Computed values

Crystal, Symmetry, Case, Functional, Electronic density of states near the Fermi level (within about 0.2 eV) [states/eV per atom]
PdNbSi, Pnma, "(110)-oriented surface, thickness t = 8.1 Å", r²SCAN, 0.623
WTi2B2, P4/mbm, -, HSE06, 0.346